DFT results

formula & space group & system & theory & remark & result \\
\hline
HfSn2S6 & P-31m & sheet, 1 layer & rVV10 & - & cleaving energy 0.3 J/m² \\
MgScGa & P-62m & - & DFT (PBEsol) & - & lowest q = 0 optical phonon frequency ν_opt (minus sign if imaginary) 119.9 1/cm \\
Sr5PbTe6 & P-31m & - & DFT (r2SCAN) & - & me* 0.81 m₀ \\
Ge7Si5 & Pm & neutral silicon-on-germanium antisite (site 7 of 7), 24-atom cell, Si-rich growth conditions & r²SCAN+SOC & doubtful: it includes the strain energy of another functional's geometry & defect formation energy 0.0 eV \\